Computed values

crystal & symmetry & functional & calculated E$_g$ [eV] \\
\hline
hexagonal Nb2 Re1 S8 Ta1 & #187 & HSEsol & 0.00 \\